Calculated properties

r2SCAN+rVV10 gives a loss peak (mostly the O-H stretch of weakly hydrogen-bonded OH bonded to Si; the higher in wavenumber of 2 such) in the infrared difference spectrum (after less before, reacting groups only, field normal to the surface, 20 cm-1 line width) of the step O-H* + Mo(NtBu)2(NMe2)2 → O-Mo(NtBu)2(NMe2)* + HNMe2 on α-cristobalite SiO$_{2}$(101) with a single-silanol density of 4.9 nm⁻² (in-plane cell area of 1.6 nm²) (remark: such values missed their lab check in r2SCAN+rVV10; the product may have lower forms) a harmonic vibrational wavenumber ν̃ of 3767 cm^-1.